DFT results

formula  case  functional  remark  initial-state O 1s binding-energy shift (relative to its element's mean in the defect-free film) [eV]  initial-state O 1s binding-energy shift (relative to the same atom without the defect) [eV]
low-density a-InGaZnO4 model with ρ = 5.24 g·cm⁻³  O atom (bonded to 1 Ga and 2 Zn; 3.27 Å from the defect) at interstitial H (charge -1; as H on metal; nearest metals Ga at 1.5 Å, Ga at 2.8 Å, Zn at 3.0 Å, Ga at 3.1 Å and Zn at 3.7 Å)  DFT-r2SCAN  not checked against measurements; a learned potential made the glass; usually not the lowest form at this charge; without the cell's charged background, about 0.2 eV higher per unit of positive charge; with the core hole its sign may differ  -0.54  -0.21